Within PBEsol, CaPdPtGe2 [I-4m2] is found to have a DOS near E_F (about ±0.2 eV) of 0.530 states/eV per atom, a direction-averaged ω_p of 5.160 eV, an intraband plasma frequency ω_p (E ∥ ab) of 5.088 eV, a Drude plasma energy ħω_p along the c axis of 5.300 eV, a direction-averaged ρλ of 11.48 10⁻¹⁶ Ω m² and an in-plane ρλ product of 10.90 10⁻¹⁶ Ω m².
Y2VAsO8 [I-4m2] was studied in r2SCAN+D3(BJ)-ATM, where its electron band mass equals 2.14 mₑ.
BaSi2 [P6/mmm] (uniaxial [11-20] strain of +1%) was studied in LDA, where its DOS near E_F (about ±0.2 eV) equals 0.557 states/eV per atom, its average Fermi velocity equals 5.504 10⁵ m/s, its energy relative to the unstrained structure equals -0.068 meV atom⁻¹ and its uniaxial tensile stress (negative in compression) equals 0.093 GPa.
CdIn2HfO6 [R3] was studied in DD-r2SCANH, where its calculated VBM–CBM gap equals 4.34 eV.